Simulation summary

The (001) face of B31 manganese phosphide (8.8 Å film) was studied in SevenNet-0 (machine-learned potential), where its surface energy equals 1.57 J/m2.
Within GGA-PBEsol, the (11-20) surface of CoZn (P-6m2) (6.4 Å film) is found to have a surface energy of 1.77 J/m2.
Within PET-MAD-S 1.6 (machine-learned potential), the (11-20) face of hexagonal Cu2Th (P6/mmm, No. 191) (10.8 Å film) is found to have a surface energy of 1.47 J/m2.
The (11-20) surface of GaAl2P3 (P3m1) (5.8 Å film) was studied in MS2 (remark: doubtful: it includes the strain energy of another functional's geometry), where its surface energy equals 1.07 J/m2.